pristine (110) face of NiAl, ordered monolayer of the carboxylic acid C7HF5O2 (R-COOH → RCOO* + ½ H2, R = pentafluorophenyl), packing density 3.46 molecules/nm², 2 per supercell / rev-vdW-DF2 (remark: not checked against measurements) / reaction energy per molecule relative to the uncoated surface and gas-phase molecules (negative = favorable) -1.92 eV / ΔE_rxn per unit area (vs uncoated surface + gas, negative if exothermic) -6.7 eV/nm² / work function of the unfunctionalized surface 4.91 eV
hydroxylated rutile SnO2(110), with 4.7 terminal OH and 4.7 bridging OH per nm², ordered monolayer of the aminosilane C12H29NSi (O-H* + R-SiMe2(NMe2) → O-SiMe2R* + HNMe2, R = octyl), packing density 2.33 molecules/nm², 1 per supercell / BEEF-vdW on rev-vdW-DF2 geometries (remark: not checked against measurements; sensitive to the slab's thickness) / reaction energy per molecule relative to the uncoated surface and gas-phase molecules (negative = favorable) -1.01 eV
bare (111)-oriented nickel surface, ordered monolayer of the thiol C11H22S (R-SH → RS* + ½ H2, R = undec-10-enyl), packing density 3.85 molecules/nm², 1 per supercell / optB88-vdW on rev-vdW-DF2 geometries (remark: not checked against measurements) / reaction energy per molecule relative to the uncoated surface and gas-phase molecules (negative = favorable) -2.78 eV
pristine (10-10) face of GaN, ordered monolayer of the thiol C12H23F3S (R-SH → RS* + H*, R = 12,12,12-trifluorododecyl, H* on a surface anion), packing density 4.06 molecules/nm², 2 per supercell / r²SCAN+rVV10 on rev-vdW-DF2 geometries (remark: not checked against measurements) / reaction energy per molecule relative to the uncoated surface and gas-phase molecules (negative = favorable) -3.92 eV
bare (100)-oriented copper surface, ordered monolayer of the phosphonic acid C6H6F9O3P (R-PO(OH)2 → RPO3H* + ½ H2, R = 1H,1H,2H,2H-perfluorohexyl), packing density 2.25 molecules/nm², 1 per supercell / optB88-vdW on rev-vdW-DF2 geometries (remark: not checked against measurements) / reaction energy per molecule relative to the uncoated surface and gas-phase molecules (negative = favorable) -2.15 eV
uncoated rutile-phase GeO2(110), ordered monolayer of the thiol C6H6S (R-SH → RS* + H*, R = phenyl, H* on a surface anion), packing density 4.2 molecules/nm², 3 per supercell / r²SCAN+rVV10 on rev-vdW-DF2 geometries (remark: not checked against measurements; sensitive to the slab's thickness; not every molecule is bonded to the surface; protons moved, so the layer isn't quite the equation's product) / reaction energy per molecule relative to the uncoated surface and gas-phase molecules (negative = favorable) -1.47 eV
pristine (10-10) face of AlN, ordered monolayer of the carboxylic acid C12H22O2 (R-COOH → RCOO* + H*, R = undec-10-enyl, H* on a surface anion), packing density 2.59 molecules/nm², 2 per supercell / optB88-vdW on rev-vdW-DF2 geometries (remark: not checked against measurements) / reaction energy per molecule relative to the uncoated surface and gas-phase molecules (negative = favorable) -5.74 eV
bare (111)-oriented platinum surface, ordered monolayer of the alcohol C12H26O (R-OH → RO* + ½ H2, R = dodecyl), packing density 3.75 molecules/nm², 1 per supercell / optB88-vdW on rev-vdW-DF2 geometries (remark: not checked against measurements) / reaction energy per molecule relative to the uncoated surface and gas-phase molecules (negative = favorable) -1.06 eV
bare tetragonal SrTiO3(001), SrO-ended, ordered monolayer of the amine C12H27N (R-NH2 → RNH2*, R = dodecyl), packing density 3.3 molecules/nm², 1 per supercell / BEEF-vdW on rev-vdW-DF2 geometries (remark: not checked against measurements) / reaction energy per molecule relative to the uncoated surface and gas-phase molecules (negative = favorable) -1.28 eV
bare (111)-oriented aluminum surface, ordered monolayer of the sulfonic acid C4H10O3S (R-SO3H → RSO3* + ½ H2, R = butyl), packing density 4.84 molecules/nm², 1 per supercell / rev-vdW-DF2 (remark: not checked against measurements; a thicker slab binds a little more weakly) / reaction energy per molecule relative to the uncoated surface and gas-phase molecules (negative = favorable) -2.26 eV / ΔE_rxn per unit area (vs uncoated surface + gas, negative if exothermic) -10.9 eV/nm²
bare (111)-oriented rhodium surface, ordered monolayer of the phosphonic acid C18H39O3P (R-PO(OH)2 → RPO3H* + ½ H2, R = octadecyl), packing density 4.6 molecules/nm², 2 per supercell / r²SCAN+rVV10 on rev-vdW-DF2 geometries (remark: not checked against measurements) / reaction energy per molecule relative to the uncoated surface and gas-phase molecules (negative = favorable) -3.20 eV / work function of the unfunctionalized surface 5.25 eV
pristine (110) face of RuAl, ordered monolayer of the thiol C7H8S (R-SH → RS* + ½ H2, R = benzyl), packing density 3.19 molecules/nm², 2 per supercell / rev-vdW-DF2 (remark: not checked against measurements; r2SCAN+rVV10's magnetism here may be an artefact; a ring has leant over, and binds through its carbons) / reaction energy per molecule relative to the uncoated surface and gas-phase molecules (negative = favorable) -2.83 eV / ΔE_rxn per unit area (vs uncoated surface + gas, negative if exothermic) -9.0 eV/nm²
pristine (110) face of RuO2, ordered monolayer of the phosphonic acid C4H11O3P (R-PO(OH)2 → RPO3H* + H*, R = butyl, H* on a surface anion), packing density 3.4 molecules/nm², 2 per supercell / rev-vdW-DF2 (remark: not checked against measurements; r2SCAN+rVV10's magnetism here may be an artefact; a proton has passed between the heads, so the equation gives their average form; without spin, though the layer may be magnetic) / reaction energy per molecule relative to the uncoated surface and gas-phase molecules (negative = favorable) -3.29 eV / ΔE_rxn per unit area (vs uncoated surface + gas, negative if exothermic) -11.2 eV/nm²
uncoated wurtzite-phase ZnO (10-10), ordered monolayer of the carboxylic acid C7H6O2 (R-COOH → RCOO* + H*, R = phenyl, H* on a surface anion), packing density 2.98 molecules/nm², 1 per supercell / rev-vdW-DF2 (remark: not checked against measurements) / reaction energy per molecule relative to the uncoated surface and gas-phase molecules (negative = favorable) -2.62 eV / ΔE_rxn per unit area (vs uncoated surface + gas, negative if exothermic) -7.8 eV/nm²
pristine (100) face of TiN, ordered monolayer of the phosphonic acid C7H9O3P (R-PO(OH)2 → RPO3H* + ½ H2, R = benzyl), packing density 3.2 molecules/nm², 2 per supercell / BEEF-vdW on rev-vdW-DF2 geometries (remark: not checked against measurements) / reaction energy per molecule relative to the uncoated surface and gas-phase molecules (negative = favorable) -2.98 eV / work function of the unfunctionalized surface 3.15 eV
uncoated rutile-phase TiO2(110), ordered monolayer of the carboxylic acid C3H6O2 (R-COOH → RCOO* + H*, R = ethyl, H* on a surface anion), packing density 5.23 molecules/nm², 2 per supercell / rev-vdW-DF2 (remark: not checked against measurements; sensitive to the slab's thickness; not every molecule is bonded to the surface; protons moved, so the layer isn't quite the equation's product) / reaction energy per molecule relative to the uncoated surface and gas-phase molecules (negative = favorable) -1.46 eV / ΔE_rxn per unit area (vs uncoated surface + gas, negative if exothermic) -7.6 eV/nm²
H-passivated Si(110) surface with one H per top-layer Si, ordered monolayer of the alkene C8H8 (Si-H* + R-CH=CH2 → Si-CH2CH2R*, R = phenyl), packing density 3.19 molecules/nm², 2 per supercell / r²SCAN+rVV10 on rev-vdW-DF2 geometries (remark: not checked against measurements) / reaction energy per molecule relative to the uncoated surface and gas-phase molecules (negative = favorable) -1.64 eV
tetragonal W2N of β-Mo2N type, bare (001) surface, ordered monolayer of the thiol C10H5F17S (R-SH → RS* + ½ H2, R = 1H,1H,2H,2H-perfluorodecyl), packing density 3.64 molecules/nm², 2 per supercell / optB88-vdW on rev-vdW-DF2 geometries (remark: not checked against measurements; the uncoated surface has a lower, rebuilt form) / reaction energy per molecule relative to the uncoated surface and gas-phase molecules (negative = favorable) -3.33 eV
bare (110)-oriented tantalum surface, ordered monolayer of the phosphonic acid C6H2F5O3P (R-PO(OH)2 → RPO3H* + ½ H2, R = pentafluorophenyl), packing density 3.72 molecules/nm², 2 per supercell / r²SCAN+rVV10 on rev-vdW-DF2 geometries (remark: not checked against measurements) / reaction energy per molecule relative to the uncoated surface and gas-phase molecules (negative = favorable) -3.60 eV / work function of the unfunctionalized surface 5.00 eV
pristine (100) face of MgO, ordered monolayer of the carboxylic acid C7H6O2 (R-COOH → RCOO* + H*, R = phenyl, H* on a surface anion), packing density 3.79 molecules/nm², 2 per supercell / r²SCAN+rVV10 on rev-vdW-DF2 geometries (remark: not checked against measurements) / reaction energy per molecule relative to the uncoated surface and gas-phase molecules (negative = favorable) -2.05 eV
uncoated beta-Ga2O3(010), ordered monolayer of the thiol C8H18S (R-SH → RS* + H*, R = octyl, H* on a surface anion), packing density 1.46 molecules/nm², 1 per supercell / optB88-vdW on rev-vdW-DF2 geometries (remark: not checked against measurements; the uncoated surface has a lower, rebuilt form) / reaction energy per molecule relative to the uncoated surface and gas-phase molecules (negative = favorable) -3.74 eV
pristine (100) face of TiC, ordered monolayer of the thiol C6H6S (R-SH → RS* + ½ H2, R = phenyl), packing density 3.06 molecules/nm², 2 per supercell / BEEF-vdW on rev-vdW-DF2 geometries (remark: not checked against measurements) / reaction energy per molecule relative to the uncoated surface and gas-phase molecules (negative = favorable) -0.72 eV / work function of the unfunctionalized surface 4.65 eV
bare (111)-oriented gold surface, ordered monolayer of C6H6O (R-OH → RO* + ½ H2, R = phenyl), packing density 4.58 molecules/nm², 2 per supercell / BEEF-vdW on rev-vdW-DF2 geometries (remark: not checked against measurements; without the herringbone reconstruction) / reaction energy per molecule relative to the uncoated surface and gas-phase molecules (negative = favorable) 0.78 eV / work function of the unfunctionalized surface 5.38 eV
hydroxylated α-Al2O3(0001), with 15.3 bridging OH per nm², ordered monolayer of the aminosilane C15H36N2Si (O-H* + R-SiMe2(NMe2) → O-SiMe2R* + HNMe2, R = 11-aminoundecyl), 2.04 molecules per nm², 2 per cell / BEEF-vdW on rev-vdW-DF2 geometries (remark: not checked against measurements) / reaction energy per molecule relative to the uncoated surface and gas-phase molecules (negative = favorable) -0.68 eV